Computed values

When Rh2Co3CuNi2 [Fmm2] is calculated with PBEsol, the density of states within about 0.4 eV of the Fermi energy is 1.274 states/eV per atom, the spin polarization around the Fermi energy is -48.83 % and the largest on-site spin moment is 1.840 μ_B. When Heusler LuAu2In is calculated with PBEsol, the density of states within about 0.4 eV of the Fermi energy is 0.366 states/eV per atom. We ran LDA on a neutral Sn vacancy (V(Sn)) (site 5 of 5) in SiSn [Cm, no. 8] (30-atom host supercell) and found that its density of states within about 0.4 eV of the Fermi energy is 0.219 states/eV per atom. We ran r²SCAN on Br substituting for Te in SnTe2 [Pa-3] (1 in 16) and found that its density of states within about 0.4 eV of the Fermi energy is 0.247 states/eV per atom.